Within GFN1-xTB (tight binding), ordered BeTe0.75Se0.25 (space group Amm2) (remark: without LO-TO splitting) is found to have a highest-frequency Γ mode without LO–TO splitting of 706 1/cm.